{"formula": "hydrogenated amorphous silicon carbide (SiC:H) with 42% H (modelled as Si40C44H60)", "case": "reaction Si-Si + CH3OH → Si-OCH3 + H-Si of one molecule with one Si-Si bond, at one 2.47 Å bond picked as typical, with the attacked Si bonded to 3 C and 1 Si, and the leaving Si to 3 C and 1 Si at angles of 101°, 110° and 119° to the bond", "xc": "r2SCAN+rVV10", "remark": "the glass is a bond-switching model", "zero-point correction to the energy of the molecule beside the bond before it reacts (relative to the free gas and the empty glass) [eV]": 0.13, "zero-point correction to the transition-state energy (relative to the free gas and the empty glass) [eV]": 0.03, "zero-point correction to the reaction energy (from the free gas and the empty glass) [eV]": 0.09}
{"formula": "phosphosilicate glass with one P to eight Si (modelled as Si32P4O74)", "case": "reaction P=O + H2 → P(H)-OH of one molecule with one P=O bond, at one 1.45 Å bond picked as typical, with the attacked P bonded to O at 1.45, O at 1.57, O at 1.57 and O at 1.58 Å, and the double bond's O to 1 P", "xc": "r2SCAN+rVV10", "remark": "the glass is a bond-switching model", "zero-point correction to the energy of the molecule beside the bond before it reacts (relative to the free gas and the empty glass) [eV]": 0.03, "zero-point correction to the transition-state energy (relative to the free gas and the empty glass) [eV]": 0.12, "zero-point correction to the reaction energy (from the free gas and the empty glass) [eV]": 0.32}
{"formula": "silicon-rich a-SiN:H ([H] = 13 at.%, cell composition Si52N56H16)", "case": "reaction Si-Si + H2 → Si-H + H-Si of one molecule with one Si-Si bond, at one 2.43 Å bond picked as typical, with the attacked Si bonded to 1 H, 2 N and 1 Si, and the leaving Si to 3 N and 1 Si at angles of 91°, 98° and 145° to the bond", "xc": "r2SCAN+rVV10", "remark": "the glass is a bond-switching model", "zero-point correction to the energy of the molecule beside the bond before it reacts (relative to the free gas and the empty glass) [eV]": 0.08, "zero-point correction to the reaction energy (from the free gas and the empty glass) [eV]": 0.24}
{"formula": "Hf2Si2O5N2 glass", "case": "reaction Si-O + HCl → Si-Cl + H-O of one molecule with one Si-O bond, at one 1.6 Å bond picked for a low transition state and for a low product, with the attacked Si bonded to 3 O and 1 N, and the leaving O to 1 Si and 1 Hf at an angle of 137° to the bond", "xc": "r2SCAN+rVV10", "remark": "a learned potential made the glass", "zero-point correction to the energy of the molecule beside the bond before it reacts (relative to the free gas and the empty glass) [eV]": 0.07}